Mo4ReS9Te (Cm, No. 8), atomically thin sheet, 2 layers / rVV10 / N(E) within ~0.2 eV of E<sub>F</sub> 0.482 states/eV per atom / near-E<sub>F</sub> spin polarization 3.70 % / highest spin magnetic moment among all atomic sites 0.290 Bohr magnetons
trilayer nickelate La438 / PBEsol+DMFT / maximum long-time d-shell magnetic moment in the paramagnetic phase 0.486 Bohr magnetons / maximum instantaneous local moment of a d shell 1.055 Bohr magnetons
tetragonal NpCuPO (P4/nmm, no. 129), point defect Y<sub>Np</sub>, 1/8 substitution / HSE06 hybrid DFT / total spin moment m<sub>s</sub> of the cell 21.3 Bohr magnetons / highest spin magnetic moment among all atomic sites 2.837 Bohr magnetons
orthorhombic intermetallic Au<sub>2</sub>Ag (Fddd, no. 70), point defect Mg<sub>Ag</sub>, 1/8 substitution / DFT (PBEsol) / N(E) within ~0.4 eV of E<sub>F</sub> 0.301 states/eV per atom
ScZrIn, (100) film, about 8 Å thick, with Ga for the outermost In / HISS+SOC / computed bandgap energy 0.0 eV
rhombohedral InGa<sub>4</sub>PSb<sub>4</sub> (R3m, no. 160), neutral point defect In<sub>Sb</sub> (site 2 of 4), 30-atom supercell, referenced to the pure elements / r2SCAN meta-GGA / formation enthalpy 1.4 eV
orthorhombic intermetallic Co<sub>4</sub>Ni<sub>3</sub>Pt<sub>3</sub> (Cmmm, no. 65) / EAM (force field) / G<sub>Hill</sub> 57.25 GPa / E<sub>Hill</sub> 156.8 GPa / maximum phonon frequency at Γ (simulation cell) 276.0 1/cm / enthalpy of mixing ΔH<sub>mix</sub> from the I4/mmm end members Co<sub>2</sub>Pt<sub>3</sub> and Co<sub>2</sub>Ni<sub>3</sub> -66.78 meV atom⁻¹ / Poisson's ratio (Voigt–Reuss–Hill average) 0.369 / v<sub>L</sub> (polycrystal) 4.454 km s⁻¹
tetragonal intermetallic Au<sub>4</sub>Ag<sub>4</sub>Sn (I4/mmm, no. 139), neutral point defect Va<sub>Au</sub>, 27-atom supercell / r2SCAN meta-GGA / N(E) within ~0.4 eV of E<sub>F</sub> 0.271 states/eV per atom